When a Ga atom (neighbours O at 1.82, 1.85, 1.87 and 1.91 Å; nearest metal Ga at 3.04 Å; 4.22 Å from the defect) at an O vacancy (charge +1; the missing O was bonded to 1 In and 2 Ga; nearest metals Ga at 2.2 Å, In at 2.3 Å, Ga at 2.9 Å, In at 2.9 Å and Zn at 3.6 Å) in InGaZnO4 (amorphous) is calculated with DFT-r2SCAN (remark: a learned potential made the glass; this form is never the stable one in HSE06), the net s spin on the atom (in its PAW sphere) is 0.003 electrons, the net p spin on the atom (in its PAW sphere) is 0.003 electrons and the net d spin on the atom (in its PAW sphere) is 0.001 electrons.